[r²SCAN molecular dynamics] amorphous HfO2 (6.7 OH per nm²) after substitution of Br for OH at 6.7 per nm², recoil ejection of HfBr2 from the surface, kick along the outward normal to the group HfBr2 as a whole, which has 2 Hf-O and 1 Hf-Br bonds to the surface and whose Hf lies 2.07 Å below the highest atom, 1.19 nm² cell at 0 K, one trajectory after a recoil of 11.31 eV, the departing fragment being the kicked atoms with any ligands that hung on them, less any that have broken away (remark: may be off, as the trajectory didn't conserve energy well; a learned potential made the glass): magnetic moment within the departing fragment's atomic spheres (at 23.04 fs) = 0.00 μB, magnetic moment within the departing fragment's atomic spheres (at 43.92 fs) = 0.00 μB, magnetic moment within the departing fragment's atomic spheres (at 67.82 fs) = 0.00 μB, magnetic moment within the departing fragment's atomic spheres (at 94.31 fs) = 0.00 μB, magnetic moment within the departing fragment's atomic spheres (at 124.06 fs) = 0.00 μB, magnetic moment within the departing fragment's atomic spheres (at 158.27 fs) = 0.00 μB
[r²SCAN molecular dynamics] pristine Cu(111) after an uptake of 6.1 N atoms nm⁻², recoil ejection of CuN from the surface, kick along the outward normal to the group CuN as a whole with ligands that it shared with its neighbours, which has 5 Cu-Cu, 1 Cu-N and 3 N-Cu bonds to the surface and whose Cu is outermost, 0.66 nm² cell at 0 K, one trajectory after a recoil of 8.445 eV, the departing fragment being the kicked atoms with any ligands that hung on them, less any that have broken away: magnetic moment within the departing fragment's atomic spheres (at 12.96 fs) = 0.00 μB, magnetic moment within the departing fragment's atomic spheres (at 25.81 fs) = 0.00 μB, magnetic moment within the departing fragment's atomic spheres (at 40.36 fs) = 0.46 μB, magnetic moment within the departing fragment's atomic spheres (at 65.44 fs) = 0.00 μB, magnetic moment within the departing fragment's atomic spheres (at 96.31 fs) = 0.12 μB, magnetic moment within the departing fragment's atomic spheres (at 135.61 fs) = 0.08 μB
[r²SCAN molecular dynamics] reconstructed OH-terminated amorphous Al2O3 after addition of HCl at 3.6 per nm², recoil ejection of AlCl(OH2) from the surface, kick along the outward normal to the group AlCl(OH2) as a whole, which has 3 Al-O bonds to the surface and whose Al lies 1.47 Å below the highest atom, 1.11 nm² cell at 0 K, one trajectory after a recoil of 10.38 eV, the departing fragment being the kicked atoms with any ligands that hung on them, less any that have broken away (remark: may be off, as the trajectory didn't conserve energy well; a learned potential made the glass): magnetic moment within the departing fragment's atomic spheres (at 10.3 fs) = 0.00 μB, magnetic moment within the departing fragment's atomic spheres (at 22.3 fs) = 0.00 μB, magnetic moment within the departing fragment's atomic spheres (at 35.8 fs) = 0.00 μB, magnetic moment within the departing fragment's atomic spheres (at 52.3 fs) = 0.00 μB, magnetic moment within the departing fragment's atomic spheres (at 71.8 fs) = 0.00 μB, magnetic moment within the departing fragment's atomic spheres (at 100.3 fs) = 0.00 μB
[r²SCAN molecular dynamics] reconstructed OH-terminated amorphous InGaZnO4 after addition of HF at 3.4 per nm², recoil ejection of Zn from the surface, kick along the outward normal to the Zn atom, which has 3 Zn-O and 1 Zn-F bonds to the surface and lies 1.29 Å below the highest atom, 1.16 nm² cell at 0 K, one trajectory after a recoil of 10.38 eV, the departing fragment being the kicked atoms with any ligands that hung on them, less any that have broken away (remark: may be off, as the trajectory didn't conserve energy well; a learned potential made the glass): magnetic moment within the departing fragment's atomic spheres (at 194.8 fs) = 0.00 μB, magnetic moment within the departing fragment's atomic spheres (at 221.8 fs) = 0.00 μB, magnetic moment within the departing fragment's atomic spheres (at 251.83 fs) = 0.00 μB, magnetic moment within the departing fragment's atomic spheres (at 285.1 fs) = 0.00 μB
[r²SCAN molecular dynamics] pristine Mo(110) after an uptake of 7.2 N atoms nm⁻², recoil ejection of MoN from the surface, kick along the outward normal to the group MoN as a whole with ligands that it shared with its neighbours, which has 10 Mo-Mo, 1 Mo-N and 2 N-Mo bonds to the surface and whose Mo lies 1.01 Å below the highest atom, 0.84 nm² cell at 0 K, one trajectory after a recoil of 16.71 eV, the departing fragment being the kicked atoms with any ligands that hung on them, less any that have broken away: magnetic moment within the departing fragment's atomic spheres (at 9.68 fs) = 0.00 μB, magnetic moment within the departing fragment's atomic spheres (at 20.18 fs) = 0.00 μB, magnetic moment within the departing fragment's atomic spheres (at 31.38 fs) = 1.33 μB, magnetic moment within the departing fragment's atomic spheres (at 45.46 fs) = 2.50 μB, magnetic moment within the departing fragment's atomic spheres (at 60.74 fs) = 3.94 μB, magnetic moment within the departing fragment's atomic spheres (at 76.95 fs) = 4.10 μB